Calculated properties

formula & symmetry & case & method & remark & result \\
\hline
Ba3MoO6 & C2/m, #12 & - & DFT-HSE06 & - & electron effective mass m* 0.80 m₀ \\
W8NbMo & P-1, #2 & - & DFT-PBEsol & - & DOS within ~0.4 eV of EF 0.463 states/eV per atom; Hill-averaged shear modulus GH 146.0 GPa; E_Hill 377.7 GPa; highest zone-center phonon frequency of the computed cell 273.0 cm^-1; W4Mo–W4Nb mixing energy (I4/m endmembers as reference) -2.376 meV/atom; Poisson's ratio (Voigt–Reuss–Hill average) 0.293 \\
orthorhombic Bi2SiO5 & Cmc2_1, #36 & -1.5% biaxial strain in the (100) plane, other dimensions held & DFT-HSE06 & - & calculated Eg^dir 4.168 eV \\
FeCoNi2 & P4/mmm, #123 & - & WC & - & DOS within ~0.4 eV of EF 0.850 states/eV per atom; spin polarisation in the vicinity of the Fermi level -41.80 %; maximum spin magnetic moment on a single atom 2.705 Bohr magnetons \\
In2MnCuF6 & Fm-3m, #225 & - & rev-vdW-DF2 & doubtful: it includes the strain energy of another functional's geometry & formation energy per atom -1.95 eV atom⁻¹ \\
BaGa3Al & I4mm, #107 & - & DFT-PBEsol & - & electrical resistivity at 300 K 21.5 μΩ cm \\
Ir2Co5NiGe4 & Fmm2, #42 & - & DFT-r2SCAN & - & DOS within ~0.4 eV of EF 0.564 states/eV per atom; spin polarisation in the vicinity of the Fermi level -53.50 %; maximum spin magnetic moment on a single atom 1.628 Bohr magnetons \\
Zr2Sn & Cmmm, #65 & - & SevenNet-0 (machine-learned potential) & - & Hill-averaged shear modulus GH 21.03 GPa; E_Hill 58.99 GPa; Poisson's ratio (Voigt–Reuss–Hill average) 0.403; polycrystalline longitudinal sound velocity 4.188 km s⁻¹; polycrystalline transverse sound velocity 1.690 km s⁻¹; Debye characteristic temperature from elastic data 201.4 K \\
NaLi3B2F10 & C2/m & - & DFT-HSE06 & doubtful: two programs disagree under PBEsol & c-axis length 5.585 Å \\
WSiC2 & P6_3mc, #186 & - & DFT-PBEsol & without LO-TO splitting & highest-frequency Γ mode without LO–TO splitting 781 cm^-1 \\
Ga2Al3BN2As4 & Cm, #8 & - & DFT-PBEsol & - & DOS within ~0.4 eV of EF 0.100 states/eV per atom \\
ordered Cd0.5Zn0.5AlInO4 & Cm, #8 & - & Hartree-Fock & - & Poisson's ratio (Voigt–Reuss–Hill average) 0.321; polycrystalline longitudinal sound velocity 6.365 km s⁻¹; polycrystalline transverse sound velocity 3.269 km s⁻¹; Debye characteristic temperature from elastic data 476.2 K \\